Calculated properties

Formula, Case, Theory, Remark, E_seg at the SiC fracture surface vs. a bulk Al3Sc substitutional site (negative = bound) [eV]
P substituting for Al at the coincidence interface of Al3Sc(111) with Si-terminated 3C-SiC(111), "one solute atom per 1.16 nm², matched at 4:13 surface cells, rotated by 13.9°, SiC strained by 4.1% and 4.1%", DFT-r2SCAN, "not checked against measurements; an idealized interface, with no sites tried inside the SiC; the conductor would break within itself first; includes a transfer of charge that parted faces wouldn't have", -0.92